{"compound": "MgH4ZnO4", "space_group": "P2/m", "system": "sheet, 2 layers", "method": "HSE06@PBE", "conduction band minimum below the vacuum level [eV]": 1.03}
{"compound": "γ-TiAl", "space_group": "P4/mmm", "system": "(110) surface, 9.9 Å film", "method": "DFT-PBEsol", "vacuum work function [eV]": 4.10}
{"compound": "zinc-blende ZnS", "space_group": "F-43m, No. 216", "system": "Se_S center, 1 of 16 replaced", "method": "DFT-PBEsol", "remark": "doubtful", "substitution energy E_sub [eV]": 0.36}
{"compound": "NaAgSc2Te3Se", "space_group": "P4/mmm", "method": "DFT (LDA)", "formation energy from the elements [eV per atom]": -0.96}
{"compound": "GdFe₂Sb₂ (gadolinium iron antimonide)", "space_group": "I4/mmm, No. 139", "system": "(101)-oriented surface, thickness t = 7.5 Å", "method": "DFT-PBE", "average nearest-neighbor distance [angstrom]": 2.546, "vertical distance between the film's topmost and bottommost nuclei [angstrom]": 7.069, "minimum interatomic distance [angstrom]": 2.482}
{"compound": "Ru-Pt-Ni compound Ru₂PtNi", "space_group": "P4mm, No. 99", "system": "(110)-oriented surface, thickness t = 9.5 Å", "method": "DFT (r2SCAN)", "electronic DOS in a window of about ±0.2 eV centered on the Fermi energy [states/eV per atom]": 1.217}
{"compound": "D022 TiAl₃", "space_group": "I4/mmm, No. 139", "system": "Zr_Ti center, 1 of 9 replaced", "method": "DFT (r2SCAN)", "substitution energy E_sub [eV]": -0.08}
{"compound": "In₅AlSb₆ (indium aluminum antimonide)", "space_group": "Pm, No. 6", "system": "V_Sb× center (site 1 of 6), 24 atoms/cell", "method": "DFT (LDA)", "mean outward displacement of first-shell atoms from the defect site [angstrom]": -0.296, "maximum change in position of a host atom [angstrom]": 0.904}
{"compound": "Mg2CdHgTe4", "space_group": "Pm", "system": "neutral Mg vacancy (site 2 of 2), 32-atom cell", "method": "DFT (LDA)", "remark": "doubtful: the moment doesn't fit the electron count, so bands are partly filled on this k-mesh", "total spin magnetic moment of the cell [μB]": 0.653, "maximum local spin moment [μB]": 0.108}
{"compound": "C", "space_group": "C2/m", "system": "neutral C vacancy (site 1 of 2), 36-atom cell", "method": "DFT (LDA)", "remark": "doubtful: the moment doesn't fit the electron count, so bands are partly filled on this k-mesh", "total spin magnetic moment of the cell [μB]": 0.930, "maximum local spin moment [μB]": 0.091}
{"compound": "Mg₆S₃Te₂Se", "space_group": "P31m, No. 157", "system": "(10-10)-oriented surface, thickness t = 12.8 Å", "method": "CHGNet 0.3.0 (machine-learned potential)", "surface energy per unit area [J m⁻²]": 0.29}
{"compound": "zinc-blende AlAs", "measured": "band gap 2.17 eV (indirect, approximate)", "method": "hybrid DFT (HSE06)", "calculated Eg [eV]": 2.13}
{"compound": "Rh-Co-Ni compound RhCo₂Ni", "space_group": "Pmm2, No. 25", "method": "DFT-PBE", "net spin moment [Bohr magnetons per atom]": 1.24}
{"compound": "ScPb₂TaO₆ (scandium lead tantalum oxide)", "space_group": "Amm2, No. 38", "system": "In_Pb center, 1 of 6 replaced", "method": "DFT-PBE", "remark": "doubtful", "total spin magnetic moment of the cell [μB]": 1}
{"compound": "Nb₂Si₃C₅", "space_group": "Imm2, No. 44", "method": "DFT-PBEsol", "bulk elastic modulus [GPa]": 201}
{"compound": "Si₅C₄Sn", "space_group": "P1, No. 1", "method": "DFT-PBE", "calculated Eg [eV]": 0.00}